{"formula": "clean AlSb(110) surface", "case": "reaction SiH4(g) → SiH3* + H* (dissociative adsorption; SiH3 goes to the Sb atom and H to the Al atom) at two bonded surface atoms (bare Al and bare Sb), slab model with a 1.61 nm² lateral cell", "xc": "r2SCAN+rVV10", "length of the new Si-Sb bond in the product [Å]": 2.56, "length of the new H-Al bond in the product [Å]": 1.59}